Crystal  Case  Theory  Remark  Total electron-impact ionization cross section at 70 eV [Å²]  Total electron-impact ionization cross section at 100 eV [Å²]  Total electron-impact ionization cross section at 200 eV [Å²]  Total electron-impact ionization cross section at 500 eV [Å²]  Total electron-impact ionization cross section at 1000 eV [Å²]
gaseous GeMeCl  name: chloro(methyl)germanium  binary-encounter-Bethe (BEB) theory on Hartree-Fock orbitals with an ωB97M-V threshold  not checked against measurements  9.83  9.26  6.99  3.94  2.35
gaseous GaMe2(SMe)  name: (methanethiolato)dimethylgallium  binary-encounter-Bethe (BEB) theory on Hartree-Fock orbitals with an ωB97M-V threshold  not checked against measurements  15.6  15.0  11.8  6.98  4.29
gaseous RuCl2(CO)2  name: dicarbonyldichlororuthenium  binary-encounter-Bethe (BEB) theory on Hartree-Fock orbitals with an ωB97M-V threshold  not checked against measurements; Hartree-Fock's electronic state may differ from DFT's  15.4  15.3  12.6  7.62  4.68
gaseous Zr(SiH3)Cl3  name: trichloro(silyl)zirconium  binary-encounter-Bethe (BEB) theory on Hartree-Fock orbitals with an ωB97M-V threshold  not checked against measurements; Hartree-Fock's electronic state may differ from DFT's  16.9  16.2  12.5  7.13  4.28
gaseous BiH2  name: bismuth dihydride  binary-encounter-Bethe (BEB) theory on Hartree-Fock orbitals with an ωB97M-V threshold  not checked against measurements  5.98  5.33  3.75  2.01  1.17
gaseous TeH(CF3)  name: hydrido(trifluoromethyl)tellurium  binary-encounter-Bethe (BEB) theory on Hartree-Fock orbitals with an ωB97M-V threshold  not checked against measurements  8.64  8.70  7.33  4.57  2.85
gaseous RhMe(CO)2  name: dicarbonyl(methyl)rhodium  binary-encounter-Bethe (BEB) theory on Hartree-Fock orbitals with an ωB97M-V threshold  not checked against measurements; Hartree-Fock's electronic state may differ from DFT's  13.5  13.6  11.4  7.00  4.32
gaseous AlBr3(py)  name: tribromo(pyridine)aluminium  binary-encounter-Bethe (BEB) theory on Hartree-Fock orbitals with an ωB97M-V threshold  not checked against measurements  25.5  24.3  18.7  10.7  6.42
gaseous Al(CF3)2  name: bis(trifluoromethyl)aluminium  binary-encounter-Bethe (BEB) theory on Hartree-Fock orbitals with an ωB97M-V threshold  not checked against measurements  10.0  10.7  9.84  6.51  4.15
gaseous Si(allyl)Me3  name: (allyl)trimethylsilane  binary-encounter-Bethe (BEB) theory on Hartree-Fock orbitals with an ωB97M-V threshold  not checked against measurements  19.2  18.6  14.5  8.39  5.06
gaseous Se(CF3)Cl  name: chloro(trifluoromethyl)selenium  binary-encounter-Bethe (BEB) theory on Hartree-Fock orbitals with an ωB97M-V threshold  not checked against measurements  10.2  10.3  8.69  5.40  3.36
gaseous Al(NMe2)  name: (dimethylamido)aluminium  binary-encounter-Bethe (BEB) theory on Hartree-Fock orbitals with an ωB97M-V threshold  not checked against measurements  11.2  10.7  8.18  4.68  2.81
gaseous MoOI2  name: diiodooxomolybdenum  binary-encounter-Bethe (BEB) theory on Hartree-Fock orbitals with an ωB97M-V threshold  not checked against measurements; its ionization threshold is unsure; Hartree-Fock's electronic state may differ from DFT's  14.9  14.0  10.7  6.14  3.69
gaseous GeFBr2  name: dibromofluorogermyl radical  binary-encounter-Bethe (BEB) theory on Hartree-Fock orbitals with an ωB97M-V threshold  not checked against measurements  11.1  10.6  8.23  4.77  2.87
gaseous Rh(O)H2  name: dihydridooxorhodium  binary-encounter-Bethe (BEB) theory on Hartree-Fock orbitals with an ωB97M-V threshold  not checked against measurements; Hartree-Fock's electronic state may differ from DFT's  6.89  6.97  5.92  3.69  2.29
gaseous SnMe(OMe)  name: methoxo(methyl)tin  binary-encounter-Bethe (BEB) theory on Hartree-Fock orbitals with an ωB97M-V threshold  not checked against measurements  11.5  11.0  8.63  5.00  3.02